Calculated properties

| Crystal | Functional | Work of separation [J m⁻²] | Shortest nearest-neighbour distance across the interface [Å] | Interface dipole potential [eV] |
|---|---|---|---|---|
| Cu2O(110)/BAs(110) interface | r2SCAN+rVV10 | 1.08 | 2.10 | -0.39 |